{"formula": "HgSbAs", "sg": "P3m1", "case": "gallium substituting for antimony (Ga_Sb), substituted fraction x = 1/9", "xc": "PBEsol", "remark": "doubtful", "electronic density of states near the Fermi level (within about 0.4 eV) [states/eV per atom]": 0.290}